When the hexagonal PrAuSn(10-10) surface [P63/mmc, No. 194] (terminated by a half layer of Pr over AuSn) is calculated with r²SCAN, the outer atoms move out from slab middle (Pr) is -0.48 Å.
When the tetragonal Cu2MgSiSe4(0 0 1) surface [I-42m, No. 121] (terminated by a half layer of Cu over 2 Se) is calculated with r²SCAN, the outer atoms move out from slab middle (Cu) is -1.14 Å.
We ran r²SCAN on the monoclinic Y5Al4(0 0 1) surface [C2/m, No. 12] (terminated by a half layer of Y over Al) and found that its outer atoms move out from slab middle (Y) is -0.10 Å.
When the (110) surface of Mn2NbAl [Fm-3m] (ending in Mn2NbAl over Mn2NbAl) is calculated with r²SCAN, the outer atoms move out from slab middle (Mn) is -0.04 Å, the outer atoms move out from slab middle (Nb) is 0.00 Å and the outer atoms move out from slab middle (Al) is -0.10 Å.
We ran r²SCAN on the Heusler ThAu2In(1 1 0) surface (terminated by ThAu2In over ThAu2In) and found that its outer atoms move out from slab middle (Th) is -0.28 Å, its outer atoms move out from slab middle (Au) is 0.20 Å and its outer atoms move out from slab middle (In) is 0.09 Å.
We ran r2SCAN+rVV10 on the NaCl-type PrAs(1 1 0) surface (terminated by a half layer of PrAs over PrAs) and found that its outer atoms move out from slab middle (Pr) is -0.22 Å and its outer atoms move out from slab middle (As) is -0.08 Å.
When the beta-Ni(OH)2(01-13) surface (terminated by 0.5 H (out of NiH2) over a half layer of O, Ni0.5H0.5 (out of NiH2), a half layer of O, a half layer of O, Ni0.5H1.5 (out of NiH2), a half layer of O, O, NiH1.5 (out of NiH2) and O) is calculated with r2SCAN+U+rVV10, the outer atoms move out from slab middle (H) is -0.07 Å.
When the monoclinic Ti6Mo2Zn(0 1 0) surface [C2/m, No. 12] (terminated by Ti6Mo2Zn over Ti6Mo2Zn) is calculated with r²SCAN, the outer atoms move out from slab middle (Mo) is -0.12 Å and the outer atoms move out from slab middle (Zn) is -0.23 Å.
We ran r2SCAN+rVV10 on the tetragonal MgCdZn2Se4(0 0 1) surface [I-42m, No. 121] (terminated by a half layer of Zn over 2 Se) and found that its outer atoms move out from slab middle (Zn) is -1.20 Å.
When the orthorhombic TiNiP(1 0 0) surface [Pnma, No. 62] (terminated by Ti over Ni) is calculated with r²SCAN, the outer atoms move out from slab middle (Ti) is -0.31 Å.
We ran r²SCAN on the orthorhombic VCr2Ga(0 1 0) surface [Ama2, No. 40] (terminated by a half layer of Ga over VCr) and found that its outer atoms move out from slab middle (Ga) is -0.06 Å.
We ran r²SCAN on the trigonal Cs3NaMo2O8(0001) surface [P-3m1, No. 164] (terminated by a half layer of Na over Cs) and found that its outer atoms move out from slab middle (Na) is -0.67 Å.
When the tetragonal YNi2Ge2(1 0 3) surface [I4/mmm, No. 139] (terminated by Ni over Ge) is calculated with r²SCAN, the outer atoms move out from slab middle (Ni) is -0.44 Å.
We ran r2SCAN+rVV10 on the trigonal Mg3Sb2(10-11) surface [P-3m1, No. 164] (terminated by Mg over Sb) and found that its outer atoms move out from slab middle (Mg) is -0.23 Å.
When the monoclinic C13H14Cl2N2Pb(0 0 1) surface [P21/m, No. 11] (terminated by 2 H over 2 H and Cl) is calculated with r2SCAN+rVV10, the outer atoms move out from slab middle (H) is 0.09 Å.
When the triclinic C3H9AsN6O4(0 1 0) surface [P-1, No. 2] (terminated by H over N) is calculated with r2SCAN+rVV10, the outer atoms move out from slab middle (H) is -0.07 Å.